crystal  method  remark  result
P4/mmm NbRu(101) on I-42m Cu2ZnGeS4(001)  r²SCAN+rVV10 with HSE06 band edges  this method failed a lab check: a barrier's change between two metals on one substrate  electron barrier 0.88 eV; hole barrier 0.78 eV
Os(0001) on PtSi(111) (MnP structure)  r²SCAN+rVV10  -  spacing 2.12 Å
a-HfO2/crystalline Zr3AlN4 interface  r²SCAN with HSE06 band edges  a learned potential made the glass; doubtful  hole barrier 2.949 eV
Fm-3m MgO(100) on Pm-3m Mg3NF3(100)  r²SCAN+rVV10 with HSE06 band edges  -  valence offset (film less substrate) -1.11 eV; conduction offset (film less substrate) 0.10 eV
Ti3Al(10-10) (P6_3/mmc) contact on SrSiO3(11-1) (C2/c)  r²SCAN+rVV10 with HSE06 band edges  this method failed a lab check: a barrier's change between two metals on one substrate  electron barrier 1.40 eV; hole barrier 5.05 eV
interface between Cu(111) and MgGa2O4(001) (spinel type)  r²SCAN+rVV10  this method failed a lab check: a work of adhesion's change between two substrates  work of separation 0.82 J/m²; work of adhesion (at most twice the metal's surface energy) 0.82 J/m²; contact angle 124 degrees
Y3Ti on amorphous Al2O3  r²SCAN with HSE06 band edges  a learned potential made the glass; doubtful  hole barrier 4.973 eV
AlInP2(112) (P-4m2) [zincblende (110)] covered by Ge(110) (Fd-3m), coincidence cell 2  r²SCAN+rVV10  not checked against measurements  valence offset (film less substrate) 1.13 eV; conduction offset (film less substrate) -0.31 eV
a-Be2Y2O5–4H-SiC interface  DFT-r2SCAN  a learned potential made the glass  insulator density 4.353 g/cm³; insulator's optical permittivity 3.491
BP(110) (F-43m) on a Si3N4(10-10) (P6_3/m) substrate  r²SCAN+rVV10  -  work of separation 2.24 J/m²; shortest distance across 1.55 Å; interface dipole -0.07 eV
PdSe2(001) (Pbca) covered by ZnTe(110) (F-43m)  r²SCAN+rVV10 with HSE06 band edges  -  valence offset (film less substrate) -0.42 eV
AlN(0001) contacted by TiAl2  DFT-r2SCAN  -  interface energy 1.77 J/m²
AlxGa1−xN (x = 0.875)/InxGa1−xN (x = 0.1875), strained to GaN (0001)  HSE06 + spin-orbit coupling  -  electron barrier from the first layer into the second -1.656 eV; calculated first layer's gap 4.799 eV; calculated second layer's gap 2.385 eV
Hf5Si3 on Si(111), with segregated Sb  DFT-r2SCAN  -  interface energy 1.15 J/m²
Ge3N4(10-10) (P31c) on a CuGaSe2(101) (I-42d) substrate  r²SCAN+rVV10  -  work of separation 1.02 J/m²; shortest distance across 1.88 Å; interface dipole -0.02 eV
AlGaN2(10-10) contacted by LaSi  DFT-r2SCAN  -  interface energy 0.59 J/m²